{"formula": "VGa2", "sg": "Fddd", "xc": "r²SCAN", "a [angstrom]": 5.139, "length of lattice vector b [angstrom]": 8.950, "unit-cell edge length c [angstrom]": 17.69, "density [g/cm³]": 6.216, "average nearest-neighbor distance ⟨dNN⟩ [angstrom]": 2.598, "mean Ga–neighbor distance (8 nearest neighbors) [angstrom]": 2.725}
{"formula": "AlB5N6", "sg": "P3m1", "xc": "r²SCAN", "a [angstrom]": 2.645, "unit-cell edge length c [angstrom]": 13.14}